FeSi7H6 (P-43m) | r²SCAN | formation energy: 0.1 eV/atom
SnLa2BaOS (P4/nmm) | r2SCAN+rVV10 | shear modulus: 30 GPa | Young's modulus: 78 GPa